Computed values

Calculations on CsGaSbH in P3m1 with LAK yield a cell volume per atom of 30.2 Å3/atom. With HSE06, we obtain for InAl3As3P in Pm a cell volume per atom of 23.5 Å3/atom. With PET-OMAD-S (machine-learned potential), we obtain for tetragonal SnSr2BaO in P4/mmm a cell volume per atom of 28.3 Å3/atom. With r²SCAN, we obtain for monoclinic Zn2HgSe3 in C2 a cell volume per atom of 22.7 Å3/atom.